Computed values

Experiment gives BaTiO3 (tetragonal perovskite) at ambient pressure a band gap of 3.2 eV (approximate value). When rhombohedral BaTiO₃ (under 5 GPa) is calculated with PBEsol, the computed band gap E_g is 2.02 eV.
When Y₂ScCu₃O₆ [C2/m] is calculated with vdW-DF2, the computed band gap E_g is 2.80 eV.